crystal & space group & method & electron band mass [mₑ] \\
\hline
SnIrTa & F-43m, cubic & DFT-PBEsol & 0.27 \\